{"formula": "La3NTe3", "sg": "C2/m", "case": "(11-1) surface", "xc": "r²SCAN+rVV10", "surface energy [J m-2]": 0.59}
{"formula": "MoCoGeAs", "sg": "No. 11", "xc": "r2SCAN meta-GGA", "elastic shear modulus [GPa]": 86, "Young modulus [GPa]": 222}
{"formula": "Mg8TiHg7", "sg": "No. 123", "xc": "r2SCAN meta-GGA", "computed VBM–CBM gap [eV]": 0.00}
{"formula": "DyPaO4(101) slab", "sg": "No. 88", "xc": "r2SCAN meta-GGA", "surface energy [J m-2]": 1.23}
{"formula": "CaTi4SnGe2O12", "sg": "No. 59", "xc": "r2SCAN meta-GGA", "cell volume per atom [Å^3/atom]": 13.5}
{"formula": "PbLa2O4", "sg": "No. 166", "xc": "r2SCAN meta-GGA", "formation energy [eV atom⁻¹]": -2.91}
{"formula": "gallium arsenate", "sg": "No. 113", "xc": "r2SCAN meta-GGA", "net magnetization [μ_B/atom]": 0.00}
{"formula": "ferric arsenate", "sg": "No. 62", "xc": "r²SCAN+U+rVV10", "net magnetization [μ_B/atom]": 0.00}
{"formula": "ZrTiCo4", "sg": "F-43m", "case": "(111) surface", "xc": "r2SCAN meta-GGA", "surface energy [J m-2]": 2.53}
{"formula": "GdSnI8O23Cl", "sg": "No. 1", "xc": "rev-vdW-DF2", "cell volume per atom [Å^3/atom]": 16.6}
{"formula": "magnesium oxide", "xc": "r²SCAN+rVV10", "conduction-band density of states effective mass [m0]": 0.37, "valence-band DOS effective mass [m0]": 4.96, "m*_e along the lightest axis [m0]": 0.38, "effective electron mass m_n* in the direction of largest mass [m0]": 0.38, "absolute CBM offset between spin channels [eV]": 0.00, "closest approach in energy of the top valence band to the next lower band around the VBM [eV]": 0.00}
{"formula": "Na2Ta3N4", "sg": "No. 164", "xc": "r²SCAN+rVV10", "formation energy [eV atom⁻¹]": -0.93}
{"formula": "Re9Al8Si10", "sg": "No. 129", "xc": "r2SCAN meta-GGA", "bulk modulus [GPa]": 227}
{"formula": "CaLaYHfCON2", "sg": "No. 129", "xc": "r2SCAN meta-GGA", "bulk modulus [GPa]": 140}
{"formula": "B1 hafnium carbide", "observed": "formation enthalpy -218.8 kJ/mol", "xc": "DFT (PBEsol)", "formation energy [eV atom⁻¹]": -0.99}
{"formula": "RbHf2W3N6", "sg": "No. 187", "xc": "r2SCAN meta-GGA", "crystal density [g cm⁻³]": 12.92, "decomposition energy (negative if stable) [meV/atom]": 379, "cohesive energy per atom [eV atom⁻¹]": 6.21, "electronic density of states at the Fermi level N(E_F) [per eV per atom]": 0.35}
{"formula": "CsZr4N5", "sg": "No. 166", "xc": "r²SCAN+rVV10", "crystal density [g cm⁻³]": 6.71, "decomposition energy (negative if stable) [meV/atom]": 17, "cohesive energy per atom [eV atom⁻¹]": 6.57, "electronic density of states at the Fermi level N(E_F) [per eV per atom]": 0.20}
{"formula": "Na2Pd2N", "sg": "No. 123", "xc": "r2SCAN meta-GGA", "bulk modulus [GPa]": 89}
{"formula": "VGaB(010) slab", "sg": "No. 63", "xc": "r2SCAN meta-GGA", "work function φ [eV]": 3.83}
{"formula": "NdTmO2Te", "sg": "No. 107", "case": "H_i", "xc": "r²SCAN, against HSE06's band edges", "remark": "4f levels left out", "donor ionisation energy (E_C − E_D) [eV]": 1.23, "acceptor CTL w.r.t. VBM [eV]": 0.65, "min(E_T − E_V, E_C − E_T) for the deepest defect level [eV]": 0.65}
{"formula": "La2Zr2O7", "sg": "Fd-3m", "xc": "HSE06 hybrid DFT", "net magnetization [μ_B/atom]": 0.00}
{"formula": "AlHf6Ge13O38(AsO4)", "sg": "No. 2", "xc": "r2SCAN meta-GGA", "net magnetization [μ_B/atom]": 0.00}
{"formula": "Co16CP15", "sg": "No. 8", "xc": "DFT (PBEsol)", "elastic shear modulus [GPa]": 118, "Young modulus [GPa]": 300}
{"formula": "Sr26SiO27", "sg": "No. 160", "xc": "r2SCAN meta-GGA", "formation energy [eV atom⁻¹]": -2.90}
{"formula": "Ga15PbSnSb15", "sg": "No. 8", "case": "gap: own, wavelength: 589, thickness: 500", "xc": "r²SCAN with independent particles and HSEsol's gap", "difference in optical absorption threshold between polarizations [eV]": 0.04, "abs. coeff. (589 nm) [per μm]": 34.71, "maximum theoretical power conversion efficiency (PCE) of a solar absorber layer 500 nm thick [%]": 5.1, "ε_∞ (IPA)": 15.75}
{"formula": "CsZr6Te2", "sg": "I4/mmm", "xc": "DFT (PBEsol)", "cell volume per atom [Å^3/atom]": 25.5}
{"formula": "Cs2(N3)Br(001) slab", "sg": "No. 139", "xc": "r²SCAN+rVV10", "surface energy [J m-2]": 0.35}
{"formula": "Hf6Ga3Ge7Te2", "sg": "No. 119", "xc": "r²SCAN+rVV10", "crystal density [g cm⁻³]": 10.11, "decomposition energy (negative if stable) [meV/atom]": 18, "cohesive energy per atom [eV atom⁻¹]": 5.20, "electronic density of states at the Fermi level N(E_F) [per eV per atom]": 0.30}
{"formula": "CdHPO3", "sg": "R-3", "xc": "r2SCAN meta-GGA", "elastic shear modulus [GPa]": 24, "Young modulus [GPa]": 65}
{"formula": "Pt15MoS16", "sg": "No. 12", "xc": "HSE06 hybrid DFT", "computed VBM–CBM gap [eV]": 0.97}
{"formula": "Be2B2PN5(42-1) slab", "sg": "No. 5", "xc": "r2SCAN meta-GGA", "remark": "may be polar", "surface energy [J m-2]": 2.53}
{"formula": "Cs2RbGaO3", "sg": "No. 12", "xc": "G₀W₀@r²SCAN", "smallest direct quasiparticle gap from G0W0 on top of r2SCAN [eV]": 4.95, "lowest direct bandgap relative to the fundamental bandgap (one-shot GW from r2SCAN) [eV]": 0.00}